| formula | space group | system | theory | remark | result |
|---|---|---|---|---|---|
| MgV2F8 | I4/mmm | - | PBE+U | - | formation energy -3.25 eV/atom |
| Ge8S2Se3Te3 | Pmm2 | - | SevenNet-0 (machine-learned potential) | - | formation energy -0.15 eV/atom |
| TaSi5C6 | P3m1 | - | LDA | - | formation energy -0.10 eV/atom |
| RbNaHI | P4mm | +1% uniaxial strain along [001] | SevenNet-0 (machine-learned potential) | - | volume 35.6 Å³/atom |
| karrooite (MgTi2O5) | - | (001) in-plane biaxial strain of +3%, no out-of-plane cell relaxation | GGA-PBE | - | mean distance to the nearest neighbour 1.937 Å; shortest distance from Ti to its first shell of neighbours 1.841 Å; longest distance from Ti to its first shell of neighbours 2.249 Å |
| Pb2NbSnO6 | P4/mmm | - | r2SCAN+rVV10 | - | density of states within about 0.2 eV of the Fermi level 0.374 states/eV per atom |
| ZrSiC2 | R3m | - | PET-MAD-S 1.6 (machine-learned potential) | doubtful: the cell is unstable against strain in DFT | shear modulus (Hill average) 62.28 GPa; Young's modulus (Hill average) 165.0 GPa; elastic constant C11 274.4 GPa; elastic constant C12 74.72 GPa; elastic constant C13 94.44 GPa; elastic constant C33 346.7 GPa |
| Co2OS | P-6m2 | at 10 GPa | GGA-PBEsol | - | volume 9.6 Å³/atom |
| KTaF6 | P42/mcm | - | GGA-PBE | doubtful: it includes the strain energy of another functional's geometry | formation energy -3.26 eV/atom |
| ScTaMnCo | P4mm | - | GGA-PBEsol | doubtful: it includes the strain energy of another functional's geometry | formation energy -0.22 eV/atom |
| Cu2InGaO4 | P-3m1 | - | HSE | - | computed smallest direct gap 3.070 eV |
| ZrTi7Si8 | Pmmm | +2% uniaxial strain parallel to [100] | GGA-PBEsol | - | longest distance from Si to its first shell of neighbours 2.874 Å; mean transverse strain -0.518 % |